Calculated properties

Mg3Pt3Zn2 (space group Immm), +1.5% biaxial strain in the (001) plane / SevenNet-0 (machine-learned potential) / volume per atom 15.7 Å³/atom
Zr3PtS6Se2 (space group P3m1, #156), -3% biaxial strain in the (0001) plane / r2SCAN+D3(BJ) / volume per atom 21.8 Å³/atom
RbCo3O6 (space group C2/m), -2% biaxial strain in the (010) plane / SevenNet-l3i5 (machine-learned potential) / volume per atom 13.6 Å³/atom
ordered PbSn0.5Si0.5P2 (space group I-4, #82) / HSE / volume per atom 24.8 Å³/atom